La₂Hg [P6₃/mmc], using the La₂In cell parameters
functional: DFT-r2SCAN
average distance from each atom to its closest neighbor: 3.364 angstrom
Hg-site bond length averaged over the 11 nearest neighbours: 3.565 angstrom

RbMg₂AsS [I-4m2], using the RbCd₂AsS cell parameters
functional: DFT-PBE
average distance from each atom to its closest neighbor: 2.664 angstrom
Mg-site bond length averaged over the 3 nearest neighbours: 2.603 angstrom

WMo₂ReSe₈, isolated sheet, using the WMo₂ReS₈ cell parameters
functional: DFT-PBE
average distance from each atom to its closest neighbor: 2.518 angstrom
separation of the outermost nuclei along the surface normal: 3.547 angstrom
Se-site bond length averaged over the 3 nearest neighbours: 2.529 angstrom

Fe₂O₃ [R-3c], (0001)-plane biaxial strain: +3%, cell clamped out of plane
functional: DFT-PBEsol
average distance from each atom to its closest neighbor: 1.917 angstrom
shortest bond length from Fe to its first coordination sphere: 1.917 angstrom
distance from iron to the furthest atom in its first coordination sphere: 1.971 angstrom

PbZrBr₆, isolated sheet, ε_biax = +3% in plane
functional: DFT-r2SCAN
average distance from each atom to its closest neighbor: 2.699 angstrom
separation of the outermost nuclei along the surface normal: 3.073 angstrom
shortest bond length from Pb to its first coordination sphere: 3.048 angstrom
distance from lead to the furthest atom in its first coordination sphere: 3.048 angstrom

MoIrCoNi [Pmmm], +3% shear, axes [100] and [001]
functional: DFT-PBEsol
average distance from each atom to its closest neighbor: 2.569 angstrom
shortest bond length from Ir to its first coordination sphere: 2.569 angstrom
distance from iridium to the furthest atom in its first coordination sphere: 2.649 angstrom

CsAsBr₄ [Cmmm], using the CsAsI₄ cell parameters
functional: DFT-r2SCAN
average distance from each atom to its closest neighbor: 2.899 angstrom
mean first-shell distance at the Br site: 2.746 angstrom

AlCl₃, isolated sheet, ε_biax = +1% in plane
functional: DFT-r2SCAN
average distance from each atom to its closest neighbor: 2.331 angstrom
separation of the outermost nuclei along the surface normal: 2.643 angstrom
shortest bond length from Cl to its first coordination sphere: 2.331 angstrom
distance from chlorine to the furthest atom in its first coordination sphere: 2.331 angstrom

NbNiAl₂ [I-4m2], using the NbRuAl₂ cell parameters
functional: DFT-PBEsol
average distance from each atom to its closest neighbor: 2.754 angstrom
Ni-site bond length averaged over the 12 nearest neighbours: 2.766 angstrom

TiPtS₄ [P2/m], using the HfPtS₄ cell parameters
functional: PBE+D3(BJ)
average distance from each atom to its closest neighbor: 2.421 angstrom
Ti-site bond length averaged over the 6 nearest neighbours: 2.454 angstrom

Ba₂SrTi₃O₉ [Amm2], -0.8% (001) biaxial strain
functional: DFT-PBEsol
remark: doubtful: the cell may not be fully relaxed
average distance from each atom to its closest neighbor: 2.066 angstrom
shortest bond length from Ti to its first coordination sphere: 1.873 angstrom
distance from titanium to the furthest atom in its first coordination sphere: 2.109 angstrom

WIr [Pm-3m], using the WAg cell parameters
functional: DFT-PBEsol
average distance from each atom to its closest neighbor: 2.750 angstrom
Ir-site bond length averaged over the 8 nearest neighbours: 2.750 angstrom